Relaxed structures from a DFT study of interstitial O near the interface of amorphous HfO2 on amorphous SiO2

They can include metastable forms and reference structures, such as a clean host or a free molecule. Learned potentials proposed many of the starting structures, and made any amorphous part.

A periodic cell (Hf40O151Si35), relaxed in r2SCAN:
226
Lattice="11 0 0 0 11 0 0 0 24.3671" pbc="T T T"
O 7.08 3.705 0.084
Hf 8.024 7.377 0.139
Si 8.026 2.376 0.189
Hf 3.279 10.786 0.274
O 1.21 3.349 0.529
O 0.849 8.761 0.547
O 7.032 1.267 0.919
Hf 4.318 7.615 0.925
O 9.336 2.799 1.091
Hf 10.592 4.667 1.116
O 6.233 8.034 1.216
O 1.597 0.41 1.312
O 9.041 8.721 1.394
Hf 10.851 10.375 1.354
O 8.696 5.837 1.463
Hf 7.295 10.098 1.48
O 9.043 0.188 1.928
O 4.031 0.903 1.868
O 3.422 9.333 1.879
Hf 2.454 2.321 2.011
O 0.575 5.98 2.241
O 4.37 3.357 2.415
O 3.425 6.746 2.504
Hf 5.743 1.905 2.701
O 5.833 10.755 2.917
O 0.42 2.091 2.978
O 7.453 2.959 3.015
O 0.188 9.095 2.984
Hf 9.244 1.891 3.143
O 2.037 3.992 3.107
O 9.844 4.146 3.217
Hf 7.884 4.966 3.18
O 0.077 0.7 3.35
Hf 1.624 7.65 3.254
O 7.568 9.144 3.3
Hf 9.335 8.249 3.407
Hf 3.709 10.515 3.514
Hf 3.882 5.011 3.606
O 5.967 5.441 3.591
O 2.613 1.175 3.916
Hf 0.433 4.982 4.26
O 8.321 6.638 4.295
O 8.173 0.566 4.365
O 10.898 7.073 4.414
O 2.728 8.832 4.465
O 5.394 1.653 4.637
O 2.159 6.061 4.673
Hf 6.658 10.086 4.843
Hf 1.108 1.765 5.122
O 9.988 2.233 5.189
O 4.668 10.183 5.223
O 3.935 3.886 5.319
O 9.29 9.047 5.325
O 7.652 4.392 5.42
O 6.126 8.157 5.41
O 4.46 6.293 5.535
O 1.315 3.753 5.617
Hf 6.509 6.189 5.611
O 0.298 0.072 5.923
O 10.223 5.229 6.006
Hf 9.197 0.257 6.101
Hf 4.102 8.355 6.107
Hf 9.841 7.23 6.219
Hf 4.465 2.184 6.331
Hf 9.085 3.571 6.545
Hf 2.768 5.132 6.548
O 2.458 1.591 6.666
O 7.278 10.608 6.694
O 8.029 6.731 7.011
O 8.381 1.781 7.154
O 0.471 7.923 7.155
O 2.742 9.694 7.378
O 4.893 0.541 7.532
O 3.185 6.971 7.452
Hf 0.766 9.943 7.48
O 5.929 2.866 7.582
O 0.027 3.013 7.945
O 3.426 3.656 7.923
O 5.076 8.72 7.87
O 9.714 10.267 7.858
O 1.282 5.42 8.002
O 5.804 5.733 8.067
Hf 6.768 0.955 8.219
Hf 1.83 2.203 8.534
O 8.793 4.199 8.469
O 0.826 0.463 8.832
Hf 1.721 7.301 8.817
Hf 7.783 6.004 8.899
Hf 4.037 10.3 8.935
Hf 5.097 3.985 9.212
Hf 10.815 4.579 9.202
O 9.789 6.456 9.211
Hf 4.909 7.331 9.305
O 3.339 1.231 9.497
O 0.464 8.876 9.533
O 6.116 10.414 9.578
O 8.417 1.153 9.663
O 3.202 8.448 9.664
O 6.95 7.575 9.771
Hf 9.998 10.858 9.808
O 3.745 5.777 9.904
O 5.957 2.189 10.042
O 6.855 4.631 10.181
O 1.373 3.477 10.263
O 1.048 6.194 10.489
Hf 7.954 2.939 10.584
O 9.066 9.236 10.656
O 9.84 3.685 10.882
Hf 10.409 7.642 10.853
O 3.988 3.615 10.995
Hf 7.049 9.311 10.986
O 3.913 10.546 11.246
O 10.737 0.863 11.289
O 5.138 8.282 11.279
Hf 4.201 1.636 11.373
Hf 2.592 5.026 11.452
Hf 0.263 2.601 11.91
O 8.989 6.606 11.88
O 7.359 10.873 12.132
Si 4.196 9.265 12.187
O 2.368 1.863 12.317
O 7.828 2.438 12.442
O 0.367 7.895 12.531
O 5.426 1.519 12.896
Si 6.998 1.161 13.028
O 1.054 4.34 12.959
O 3.5 5.884 12.988
O 7.279 8.182 12.971
O 2.941 8.672 13.009
Si 8.417 7.031 13.306
O 5.237 9.709 13.389
Si 1.876 1.43 13.837
O 0.356 1.935 13.81
O 2.013 10.859 14.002
Si 0.08 7.615 14.086
Si 6.185 8.645 14.142
O 7.731 5.84 14.15
O 9.679 4.152 14.251
O 9.476 7.787 14.28
Si 0.274 4.569 14.413
Si 4.337 6.02 14.357
O 5.378 7.285 14.406
Si 2.33 9.345 14.367
O 7.446 0.888 14.557
O 5.087 4.593 14.588
O 0.46 6.154 14.621
O 2.842 2.179 14.874
O 0.982 8.659 14.914
Si 8.43 4.745 15.129
O 7.064 9.361 15.297
O 3.419 9.288 15.56
O 7.249 3.793 15.735
O 3.483 6.274 15.731
Si 7.673 10.838 15.739
O 0.742 3.914 15.812
Si 5.631 3.901 15.957
O 4.975 2.449 16.279
O 9.219 10.911 16.251
Si 3.421 2.004 16.371
O 9.158 5.444 16.39
O 0.317 1.462 16.829
O 3.106 0.514 16.882
O 6.835 0.277 17.041
Si 3.373 9.943 17.037
Si 0.919 2.968 17.105
O 5.104 4.83 17.2
Si 4.224 6.207 17.181
Si 10.024 0.68 17.441
O 2.523 2.928 17.358
O 5.331 7.366 17.422
O 4.772 9.847 17.76
Si 8.956 5.734 17.958
O 2.367 9.086 17.965
O 9.165 1.832 18.229
O 7.636 6.57 18.18
Si 6.184 10.388 18.2
O 3.118 6.489 18.331
O 0.185 3.489 18.461
O 10.217 6.578 18.488
O 7.036 9.053 18.548
Si 6.457 7.538 18.573
O 10.414 10.611 18.597
O 8.739 4.363 18.774
Si 2.615 7.882 19.034
Si 9.713 3.123 19.061
O 6.004 0.297 19.5
O 1.237 7.59 19.757
Si 10.686 7.249 19.872
O 5.918 7.126 20.048
Si 9.925 10.232 20.099
O 3.66 8.384 20.181
O 9.896 8.623 20.214
O 8.451 10.799 20.424
Si 7.048 0.544 20.687
O 9.707 2.886 20.678
O 7.235 2.132 20.799
O 10.456 6.193 21.085
Si 4.747 7.574 21.077
O 10.946 10.911 21.164
Si 8.391 2.879 21.637
O 3.974 6.301 21.709
O 6.367 0.01 22.036
O 7.84 4.346 22.017
O 5.43 8.534 22.21
Si 0.455 0.349 22.627
O 1.034 1.882 22.59
Si 10.64 6.622 22.639
O 1.015 7.546 22.601
O 2.613 4.145 22.744
O 5.222 4.227 22.681
Si 3.903 5.161 22.875
O 8.577 2.063 23.046
Si 6.121 9.769 23.006
O 1.768 10.312 22.952
O 9.402 7.496 23.132
Si 6.71 4.637 23.156
Si 1.98 2.852 23.5
Si 1.621 8.698 23.521
O 6.772 6.175 23.552
O 10.751 5.369 23.665
O 10.467 0.03 23.832
O 3.207 8.611 23.844
O 7.484 9.37 23.799
O 3.12 1.891 24.165
O 3.942 5.927 24.294
O 5.221 10.31 24.253

A periodic cell (Hf40O151Si35, charge -2), relaxed in r2SCAN:
226
Lattice="11 0 0 0 11 0 0 0 24.3671" pbc="T T T"
O 7.044 3.42 0.076
Si 8.196 2.262 0.225
Hf 8.181 7.316 0.187
Hf 3.321 10.877 0.241
O 0.907 8.739 0.428
O 1.518 3.224 0.486
O 8.881 5.241 0.819
Hf 10.724 4.544 0.934
Hf 4.267 7.623 0.909
O 7.444 1.036 1.046
O 9.537 2.669 1.08
O 6.153 8.065 1.229
Hf 10.884 10.374 1.22
O 1.638 0.477 1.273
O 9.011 9.31 1.274
Hf 7.046 9.953 1.421
O 4.025 1.023 1.839
O 3.446 9.345 1.839
O 8.541 7.073 2.149
Hf 2.448 2.409 2.203
O 0.642 5.831 2.164
O 4.498 3.379 2.518
O 3.453 6.751 2.516
O 10.034 0.389 2.684
Hf 5.842 1.943 2.815
O 0.289 9.053 2.835
O 7.474 3.119 2.87
Hf 8.006 5.258 2.859
O 5.713 10.773 2.924
O 2.306 4.172 3.143
Hf 9.31 2.104 3.208
O 0.498 2.615 3.246
Hf 1.597 7.577 3.248
O 9.697 4.315 3.292
Hf 9.365 8.46 3.328
O 7.534 9.278 3.282
Hf 3.644 10.505 3.472
O 6.105 5.504 3.591
Hf 4.046 5.098 3.666
O 2.518 1.126 3.925
Hf 0.502 4.843 4.132
O 8.015 0.74 4.338
O 10.827 7.052 4.259
O 2.715 8.806 4.431
O 8.312 6.641 4.505
O 5.401 1.69 4.713
O 2.091 6.1 4.751
Hf 6.574 10.153 4.829
Hf 1.077 1.856 5.135
O 9.962 2.235 5.245
O 4.581 10.223 5.213
O 9.291 9.114 5.311
O 3.985 3.928 5.382
O 6.098 8.233 5.427
O 4.482 6.331 5.482
Hf 6.601 6.198 5.58
O 0.264 0.073 5.724
O 1.371 3.776 5.662
O 7.471 4.365 5.818
Hf 9.134 0.291 6.002
O 10.234 5.179 5.977
Hf 9.78 7.164 6.065
Hf 4.11 8.362 6.072
Hf 4.462 2.227 6.395
Hf 2.757 5.166 6.532
Hf 9.056 3.595 6.613
O 2.465 1.6 6.673
O 7.246 10.637 6.674
O 8.049 6.792 7.084
O 0.413 7.933 7.087
O 8.375 1.773 7.183
Hf 0.708 9.955 7.291
O 2.686 9.659 7.386
O 4.874 0.533 7.549
O 3.203 6.985 7.458
O 5.914 2.842 7.685
O 9.717 10.341 7.782
O 5.048 8.744 7.881
O 0.043 3.032 7.996
O 3.413 3.667 7.96
O 1.27 5.466 8.023
Hf 6.769 0.938 8.225
O 5.777 5.748 8.153
Hf 1.833 2.204 8.524
O 8.811 4.192 8.558
O 0.852 0.433 8.707
Hf 1.683 7.375 8.739
Hf 7.773 6.003 8.914
Hf 3.981 10.301 8.917
Hf 10.833 4.609 9.236
Hf 5.091 4.006 9.255
O 9.765 6.441 9.32
Hf 4.9 7.349 9.307
O 3.323 1.238 9.522
O 0.406 8.913 9.506
O 6.096 10.409 9.589
O 8.418 1.117 9.675
O 3.174 8.45 9.683
Hf 10.053 10.826 9.73
O 6.945 7.571 9.811
O 3.777 5.776 9.936
O 5.954 2.177 10.116
O 6.862 4.614 10.222
O 1.392 3.519 10.288
O 1.071 6.267 10.488
Hf 7.976 2.928 10.562
O 9.066 9.258 10.649
O 9.856 3.683 10.922
Hf 10.421 7.671 10.865
O 3.98 3.621 11.033
Hf 7.053 9.331 10.967
O 10.823 0.876 11.18
O 5.138 8.299 11.305
O 3.897 10.56 11.265
Hf 4.231 1.645 11.37
Hf 2.586 5.056 11.419
Hf 0.284 2.595 11.89
O 9.039 6.643 11.967
Si 4.194 9.284 12.195
O 7.327 10.87 12.161
O 2.381 1.863 12.331
O 7.843 2.434 12.435
O 0.365 7.997 12.558
O 5.418 1.544 12.937
Si 6.989 1.182 13.025
O 1.043 4.351 12.958
O 3.488 5.92 12.967
O 7.284 8.217 12.998
O 2.949 8.687 13.039
Si 8.438 7.098 13.363
O 5.215 9.737 13.415
Si 1.873 1.442 13.835
O 0.344 1.917 13.794
Si 0.083 7.674 14.1
Si 6.173 8.674 14.145
O 2.02 10.876 14.055
O 9.655 4.161 14.245
O 7.749 5.915 14.224
Si 4.322 6.052 14.323
O 9.485 7.879 14.337
Si 0.249 4.599 14.383
O 5.371 7.307 14.408
Si 2.358 9.362 14.397
O 7.441 0.921 14.563
O 5.074 4.626 14.57
O 0.413 6.184 14.591
O 2.812 2.219 14.883
O 1.026 8.656 14.964
Si 8.431 4.764 15.141
O 7.039 9.387 15.317
O 3.461 9.33 15.586
O 7.228 3.829 15.74
O 3.442 6.3 15.684
Si 7.643 10.869 15.739
O 0.731 3.951 15.785
Si 5.61 3.949 15.945
O 4.941 2.508 16.296
O 9.186 10.947 16.259
Si 3.388 2.053 16.376
O 9.195 5.394 16.418
O 0.282 1.512 16.827
O 3.086 0.56 16.887
O 6.791 0.318 17.03
Si 0.88 3.022 17.087
Si 4.174 6.257 17.134
Si 3.371 9.993 17.056
O 5.084 4.901 17.174
Si 9.996 0.721 17.438
O 2.481 2.971 17.365
O 5.239 7.457 17.378
O 2.34 9.122 17.939
O 4.728 9.936 17.861
Si 8.889 5.757 17.952
O 7.541 6.585 18.011
O 9.14 1.873 18.233
Si 6.175 10.448 18.222
O 3.05 6.503 18.272
O 0.125 3.568 18.422
O 10.092 6.649 18.516
Si 6.41 7.58 18.494
O 7.014 9.087 18.512
O 10.396 10.629 18.565
O 8.668 4.407 18.807
Si 2.565 7.896 18.986
Si 9.674 3.176 19.06
O 6.051 0.376 19.511
O 1.171 7.628 19.672
Si 10.633 7.293 19.886
O 5.902 7.135 19.963
O 3.615 8.353 20.136
Si 9.937 10.278 20.086
O 9.868 8.674 20.247
O 8.476 10.867 20.407
Si 7.077 0.595 20.722
O 9.719 2.933 20.668
O 7.258 2.179 20.881
Si 4.728 7.556 21.01
O 10.473 6.224 21.084
O 10.992 10.97 21.088
O 4.023 6.251 21.631
Si 8.454 2.905 21.696
O 6.412 10.985 22.038
O 7.94 4.364 22.147
O 5.386 8.55 22.104
O 1.054 1.922 22.527
O 1.171 7.559 22.474
Si 0.496 0.391 22.565
O 2.743 4.08 22.642
Si 10.858 6.56 22.635
O 5.321 4.257 22.712
Si 3.97 5.145 22.837
O 1.783 10.335 22.869
O 8.717 2.034 23.046
Si 6.135 9.705 22.958
Si 6.792 4.575 23.301
O 9.664 7.38 23.305
Si 2.169 2.755 23.395
Si 1.706 8.729 23.428
O 0.161 5.245 23.509
O 10.469 0.084 23.737
O 3.329 1.679 23.716
O 7.459 9.157 23.678
O 6.808 6.105 23.766
O 3.286 8.68 23.774
O 3.909 5.952 24.228
O 5.322 10.307 24.257

A periodic cell (Hf40O151Si35), relaxed in r2SCAN:
226
Lattice="11 0 0 0 11 0 0 0 24.3671" pbc="T T T"
Hf 8.092 7.484 0.026
O 7.136 3.777 0.089
Si 8.046 2.425 0.174
Hf 3.366 10.77 0.155
O 1.398 3.205 0.492
O 0.876 8.726 0.554
O 7.044 1.33 0.907
O 9.182 5.89 0.935
Hf 4.37 7.603 0.878
O 9.391 2.793 1.052
Hf 10.821 4.531 1.086
O 6.259 8.129 1.111
O 1.674 0.297 1.191
O 9.088 8.819 1.3
Hf 10.836 10.398 1.343
Hf 7.261 10.135 1.415
O 4.001 0.926 1.833
O 3.502 9.295 1.835
O 9.026 0.18 1.928
Hf 2.249 2.074 2.089
O 8.452 6.376 2.116
O 0.777 5.844 2.242
O 4.173 3.404 2.525
O 3.499 6.728 2.48
Hf 5.663 1.98 2.68
O 0.196 1.367 2.882
O 5.859 10.826 2.901
O 7.413 2.994 3.014
O 0.165 9.105 2.955
Hf 9.266 1.871 3.056
O 9.832 4.198 3.135
Hf 1.618 7.63 3.175
O 7.523 9.105 3.213
Hf 9.284 8.196 3.291
O 1.492 3.449 3.375
Hf 3.752 10.455 3.46
Hf 7.902 4.873 3.576
Hf 4.024 5.113 3.682
O 5.989 5.473 3.751
O 2.562 0.998 3.92
O 8.184 0.581 4.313
Hf 0.394 4.989 4.307
O 10.88 7.072 4.319
O 2.747 8.778 4.424
O 5.348 1.728 4.609
O 2.185 5.992 4.585
O 8.292 6.714 4.561
Hf 6.707 10.058 4.801
Hf 1.122 1.962 4.978
O 10.01 2.33 5.125
O 9.233 9.109 5.234
O 4.714 10.173 5.175
O 3.861 3.898 5.322
O 6.133 8.169 5.477
O 7.677 4.408 5.579
O 4.452 6.311 5.6
O 0.285 0.153 5.664
O 1.261 3.867 5.804
Hf 6.518 6.255 5.855
Hf 9.197 0.311 6.022
O 10.176 5.305 6.001
Hf 4.094 8.389 6.108
Hf 9.761 7.324 6.152
Hf 4.447 2.209 6.32
O 2.421 1.648 6.602
Hf 2.737 5.167 6.576
Hf 9.227 3.574 6.667
O 7.285 10.65 6.655
O 8.394 1.816 7.121
O 0.44 8.032 7.083
O 8.069 6.851 7.163
Hf 0.804 10.064 7.218
O 2.763 9.725 7.327
O 3.129 7.035 7.444
O 4.877 0.557 7.508
O 5.913 2.882 7.577
O 9.78 10.297 7.731
O 3.417 3.696 7.929
O 5.066 8.742 7.881
O 10.981 3.076 7.989
O 1.243 5.502 8.033
O 5.856 5.78 8.04
Hf 6.766 0.971 8.186
Hf 1.83 2.249 8.486
O 8.8 4.239 8.54
O 0.853 0.485 8.656
Hf 1.647 7.417 8.764
Hf 4.019 10.335 8.922
Hf 7.813 6.05 9.008
Hf 5.108 4.004 9.223
Hf 10.835 4.65 9.279
O 9.805 6.488 9.31
Hf 4.888 7.374 9.331
O 3.313 1.271 9.477
O 0.417 8.958 9.549
O 8.427 1.131 9.614
O 6.094 10.45 9.564
O 3.169 8.484 9.651
Hf 10.07 10.816 9.7
O 6.919 7.603 9.824
O 3.816 5.771 9.902
O 5.959 2.202 10.031
O 6.849 4.635 10.199
O 1.391 3.531 10.259
Hf 7.975 2.925 10.544
O 1.088 6.284 10.505
O 9.053 9.278 10.633
O 9.847 3.698 10.91
Hf 10.428 7.713 10.901
O 3.988 3.631 10.995
Hf 7.046 9.369 10.98
O 10.824 0.895 11.125
O 3.889 10.581 11.24
O 5.114 8.33 11.279
Hf 4.203 1.661 11.366
Hf 2.604 5.067 11.44
Hf 0.281 2.6 11.886
O 9.005 6.657 11.909
O 7.342 10.912 12.134
Si 4.178 9.308 12.192
O 2.374 1.87 12.316
O 7.84 2.461 12.411
O 0.362 7.986 12.58
O 5.424 1.57 12.893
O 1.059 4.353 12.943
Si 6.995 1.209 13.021
O 3.501 5.921 12.978
O 7.281 8.23 12.968
O 2.938 8.698 13.022
Si 8.417 7.082 13.33
O 5.226 9.758 13.383
Si 1.868 1.436 13.83
O 0.338 1.918 13.771
O 1.994 10.868 14.015
Si 0.076 7.654 14.125
Si 6.178 8.693 14.132
O 9.671 4.179 14.226
O 7.73 5.885 14.163
Si 4.34 6.061 14.346
O 9.471 7.83 14.318
Si 0.266 4.591 14.387
O 5.376 7.329 14.388
Si 2.333 9.36 14.388
O 7.457 0.939 14.546
O 5.092 4.635 14.574
O 0.453 6.174 14.602
O 2.823 2.196 14.866
O 1.002 8.665 14.969
Si 8.433 4.772 15.119
O 7.06 9.407 15.284
O 3.441 9.325 15.563
O 7.249 3.821 15.72
O 3.489 6.314 15.721
Si 7.676 10.882 15.723
O 0.732 3.917 15.778
Si 5.632 3.939 15.942
O 9.22 10.942 16.238
O 4.97 2.488 16.254
Si 3.419 2.039 16.358
O 9.176 5.45 16.381
O 0.324 1.474 16.83
O 3.123 0.551 16.883
O 6.828 0.325 17.014
Si 3.388 9.981 17.039
Si 0.915 2.989 17.084
O 5.108 4.865 17.187
Si 4.237 6.247 17.169
O 2.518 2.965 17.34
Si 10.027 0.693 17.44
O 5.353 7.399 17.398
O 4.782 9.875 17.767
Si 8.973 5.752 17.947
O 2.377 9.129 17.962
O 9.175 1.847 18.232
O 7.668 6.617 18.153
Si 6.197 10.432 18.181
O 3.133 6.534 18.319
O 0.181 3.524 18.432
O 10.246 6.575 18.477
Si 6.484 7.58 18.546
O 7.056 9.099 18.519
O 10.396 10.602 18.583
O 8.734 4.383 18.765
Si 9.72 3.148 19.05
Si 2.627 7.923 19.027
O 6.026 0.362 19.464
O 1.245 7.647 19.745
Si 10.709 7.246 19.865
O 5.946 7.166 20.02
Si 9.912 10.213 20.086
O 3.677 8.41 20.175
O 9.877 8.602 20.202
O 8.447 10.805 20.419
Si 7.062 0.596 20.658
O 9.739 2.919 20.667
O 7.272 2.18 20.772
O 10.555 6.15 21.054
Si 4.772 7.595 21.053
O 10.941 10.883 21.145
Si 8.424 2.921 21.625
O 4.02 6.303 21.674
O 6.341 0.067 21.99
O 7.9 4.398 22.013
O 5.456 8.566 22.181
O 1.041 1.855 22.548
Si 0.47 0.319 22.601
Si 10.752 6.537 22.621
O 1.112 7.482 22.609
O 2.699 4.088 22.693
O 5.296 4.255 22.657
Si 3.952 5.152 22.834
Si 6.171 9.806 22.947
O 1.765 10.262 22.915
O 8.581 2.094 23.028
O 9.503 7.434 23.052
Si 6.769 4.694 23.151
Si 2.117 2.744 23.4
Si 1.649 8.668 23.527
O 10.932 5.264 23.621
O 6.798 6.232 23.553
O 7.57 9.426 23.678
O 10.483 0.026 23.817
O 3.255 8.623 23.811
O 3.261 1.697 23.851
O 3.951 5.92 24.25
O 5.337 10.337 24.251

A periodic cell (Hf40O151Si35, charge -2), relaxed in r2SCAN:
226
Lattice="11 0 0 0 11 0 0 0 24.3671" pbc="T T T"
O 7.027 3.655 0.046
Si 8.044 2.389 0.181
Hf 8.244 7.171 0.221
Hf 3.38 10.784 0.182
O 9.103 5.33 0.381
O 1.419 3.166 0.471
O 0.895 8.702 0.459
O 7.079 1.262 0.925
Hf 10.755 4.614 0.937
Hf 4.382 7.6 0.887
O 9.4 2.717 1.047
O 1.64 0.295 1.212
O 6.25 8.073 1.184
O 9.119 8.831 1.281
Hf 10.812 10.308 1.26
Hf 7.301 10.055 1.383
O 3.988 0.943 1.835
O 3.479 9.281 1.851
O 9.097 0.168 1.963
Hf 2.222 2.098 2.102
O 0.665 5.922 2.252
O 8.392 6.616 2.27
O 4.233 3.404 2.522
O 3.481 6.7 2.472
Hf 5.712 1.976 2.674
O 0.199 9.08 2.909
O 5.838 10.812 2.904
O 0.242 1.534 2.97
Hf 9.266 1.92 3.035
O 7.411 3.07 2.954
O 9.818 4.191 3.193
Hf 1.615 7.619 3.169
O 7.554 9.148 3.232
Hf 9.273 8.17 3.286
O 1.618 3.548 3.401
Hf 7.923 5.042 3.415
Hf 3.747 10.464 3.459
Hf 4.011 5.09 3.671
O 5.971 5.492 3.763
O 2.582 1.018 3.948
O 8.158 0.631 4.317
Hf 0.368 5.021 4.29
O 10.882 7.105 4.386
O 2.754 8.779 4.444
O 5.391 1.736 4.62
O 2.181 6.009 4.6
O 8.299 6.718 4.684
Hf 6.699 10.082 4.787
Hf 1.113 2.011 4.958
O 9.993 2.337 5.167
O 4.704 10.192 5.188
O 3.868 3.902 5.348
O 9.229 9.137 5.284
O 7.639 4.421 5.548
O 6.12 8.18 5.463
O 0.284 0.179 5.636
O 4.444 6.315 5.615
O 1.249 3.889 5.815
Hf 6.523 6.244 5.833
Hf 9.193 0.336 6.003
O 10.179 5.313 6.053
Hf 4.099 8.389 6.088
Hf 9.734 7.343 6.178
Hf 4.455 2.201 6.296
O 2.428 1.649 6.603
Hf 9.136 3.612 6.597
Hf 2.729 5.182 6.563
O 7.282 10.66 6.66
O 8.385 1.823 7.142
O 0.438 8.06 7.12
O 8.037 6.855 7.207
Hf 0.812 10.089 7.169
O 2.763 9.725 7.333
O 4.876 0.56 7.518
O 3.143 7.042 7.47
O 5.904 2.881 7.585
O 9.802 10.327 7.733
O 5.067 8.751 7.888
O 10.997 3.054 8.02
O 3.4 3.712 7.95
O 1.24 5.524 8.051
O 5.832 5.765 8.078
Hf 6.775 0.963 8.176
Hf 1.834 2.25 8.46
O 8.791 4.226 8.533
O 0.89 0.458 8.656
Hf 1.643 7.439 8.762
Hf 4.007 10.342 8.911
Hf 7.8 6.028 9.021
Hf 5.098 4.002 9.213
Hf 10.827 4.637 9.248
O 9.784 6.478 9.342
Hf 4.88 7.378 9.319
O 3.317 1.281 9.489
O 8.422 1.103 9.63
O 0.405 8.96 9.607
O 6.092 10.445 9.573
O 3.166 8.498 9.667
Hf 10.098 10.79 9.692
O 3.804 5.783 9.92
O 6.908 7.586 9.851
O 5.954 2.194 10.044
O 6.846 4.612 10.217
O 1.39 3.554 10.275
Hf 7.978 2.906 10.53
O 1.086 6.308 10.521
O 9.046 9.268 10.639
O 9.839 3.701 10.91
Hf 10.424 7.696 10.915
O 3.985 3.638 11.004
Hf 7.043 9.367 10.966
O 10.829 0.906 11.113
O 5.111 8.334 11.296
O 3.885 10.592 11.254
Hf 4.211 1.671 11.353
Hf 2.593 5.076 11.416
Hf 0.28 2.612 11.864
O 9.01 6.653 11.967
Si 4.172 9.316 12.191
O 7.326 10.886 12.17
O 2.375 1.871 12.319
O 7.847 2.437 12.407
O 0.345 8.008 12.607
O 5.421 1.576 12.903
O 1.039 4.361 12.95
Si 6.987 1.203 13.025
O 3.485 5.928 12.977
O 7.271 8.233 12.995
O 2.923 8.709 13.021
Si 8.412 7.1 13.369
O 5.201 9.762 13.405
Si 1.851 1.442 13.82
O 0.326 1.931 13.762
O 1.955 10.871 14.029
Si 0.063 7.664 14.145
Si 6.159 8.7 14.141
O 9.647 4.176 14.234
O 7.724 5.911 14.219
Si 4.322 6.065 14.337
Si 0.244 4.591 14.382
O 5.358 7.333 14.401
O 9.461 7.859 14.36
Si 2.323 9.367 14.387
O 7.432 0.949 14.565
O 5.079 4.641 14.572
O 0.415 6.175 14.614
O 2.805 2.193 14.869
O 1.012 8.653 14.993
Si 8.425 4.771 15.14
O 7.032 9.418 15.303
O 3.445 9.348 15.551
O 7.23 3.824 15.731
O 3.459 6.307 15.709
Si 7.668 10.886 15.733
O 0.718 3.921 15.775
Si 5.613 3.944 15.94
O 9.224 10.939 16.218
O 4.949 2.494 16.258
Si 3.397 2.043 16.36
O 9.187 5.407 16.411
O 0.316 1.478 16.821
O 3.106 0.559 16.895
Si 3.397 9.99 17.032
O 6.866 0.326 17.057
Si 0.893 2.997 17.081
O 5.084 4.872 17.181
Si 4.201 6.247 17.158
O 2.498 2.973 17.341
Si 10.024 0.687 17.428
O 5.296 7.418 17.389
O 4.798 9.907 17.745
O 2.394 9.126 17.943
Si 8.925 5.728 17.966
O 7.585 6.56 18.083
O 9.167 1.839 18.215
Si 6.214 10.421 18.206
O 3.095 6.513 18.305
O 0.149 3.529 18.425
O 10.157 6.582 18.523
Si 6.444 7.556 18.529
O 7.048 9.063 18.511
O 10.404 10.593 18.559
O 8.691 4.359 18.782
Si 2.609 7.914 19.011
Si 9.694 3.134 19.056
O 6.032 0.311 19.512
O 1.199 7.654 19.66
Si 10.677 7.254 19.894
O 5.913 7.132 19.994
Si 9.94 10.227 20.082
O 3.662 8.392 20.152
O 9.864 8.622 20.215
O 8.482 10.835 20.395
Si 7.079 0.567 20.702
O 9.72 2.891 20.663
O 7.255 2.157 20.796
Si 4.753 7.578 21.05
O 10.558 6.182 21.091
O 0.002 10.899 21.098
Si 8.412 2.907 21.645
O 3.979 6.3 21.653
O 7.909 4.386 22.017
O 6.416 10.998 22.035
O 5.454 8.55 22.145
O 1.161 7.652 22.415
O 1.059 1.878 22.509
Si 0.511 0.341 22.569
O 5.321 4.289 22.595
Si 10.895 6.596 22.647
O 2.757 4.046 22.661
Si 3.965 5.147 22.823
O 1.825 10.323 22.895
O 8.596 2.07 23.029
Si 6.212 9.72 22.985
Si 6.782 4.692 23.168
O 9.651 7.415 23.214
Si 2.144 2.735 23.394
Si 1.706 8.717 23.455
O 0.416 5.387 23.573
O 6.78 6.233 23.567
O 10.496 0.014 23.747
O 7.572 9.299 23.728
O 3.285 1.664 23.803
O 3.293 8.646 23.795
O 3.962 5.919 24.233
O 5.344 10.288 24.258
